Simulation summary

compound  method  remark  adsorption energy from the free atom (negative if bound) [eV]
single Mg atom adsorbed on Rh(100)  r2SCAN+rVV10  this method missed its lab check on metal adatoms; the program warned about an electronic state  -3.331
single Co adatom on the Cu(111) surface whose outermost layer is one-quarter Ir  PBEsol  the same calculation in r2SCAN+rVV10 missed its lab check on metal adatoms; the added element's arrangement is assumed  -3.919